Calculated properties

[LDA] ferroelectric orthorhombic HfO2 (remark: doubtful: it includes the strain energy of another functional's geometry): total-energy difference E − E_P21/c = 17.48 meV atom⁻¹